We ran r²SCAN on the ilmenite-type zinc metagermanate (0001) surface [R-3, rhombohedral] (Zn-terminated, with 3 O beneath) and found that its direction-averaged surface stress (tensile positive) is -1.4 N/m.
When the lithium hexafluorostannate (101) surface [P42/mnm, tetragonal] (F-terminated, with Li beneath) is calculated with r²SCAN, the direction-averaged surface stress (tensile positive) is -0.2 N/m.